Simulation summary

| crystal | functional | stretched C-H bond length in the TS geometry (bond breaking) [Å] | r(H···O) of the newly forming bond in the transition structure [Å] | magnitude of the imaginary vibrational wavenumber at the saddle point, slab kept rigid [cm^-1] | Bader charge on the adsorbate in the transition state (net) [e] | E_ZPE(TS) − E_ZPE(IS) [eV] |
|---|---|---|---|---|---|---|
| reaction CH3C(C)CHC(CH3)CH2O* + O* → CH3C(C)CHC(CH3)CHO* + OH* on the Ru(10-11) surface | rev-vdW-DF2 | 1.41 | 1.20 | 1459 | -1.75 | -0.20 |